[DD-PBE0 on HSE06 geometries] ferroelectric orthorhombic HfO2, Ta-for-Hf substitution neighboring an interstitial H atom, charge -1, spin 1/2, about C1 symmetry, nucleus: Ta with 1 H at 1.82 Å and 7 O at 2.02 to 2.73 Å, part of the defect and with the most spin (remark: transition-metal guests' couplings missed their lab check; much of the isotropic part may be the PAW potential's error; the PAW potential made test molecules' isotropic parts too large; the electron may be partly the host's own; the orbital term is left out, and may be large; the isotropic part lacks core polarization): isotropic hyperfine coupling constant of ¹⁸¹Ta = -409 MHz